When InGaZnO4 (R3m) with [Tl_Ga] = 7.7×10²⁰ cm⁻³ (6.25% of all Ga sites) (layer-ordered structure (Ga and Zn on separate layers), neutral dopants in a periodic supercell, pristine r2SCAN lattice constants, 3m site symmetry) is calculated with r²SCAN (remark: not checked against measurements), the mean nearest-neighbor distance of Tl is 2.149 Å, the shortest nearest-neighbor distance of Tl is 2.127 Å, the longest nearest-neighbor distance of Tl is 2.156 Å, the displacement of Tl from the lattice site is 0.04 Å and the mean nearest-neighbor distance of the replaced atom in the undoped host is 1.932 Å.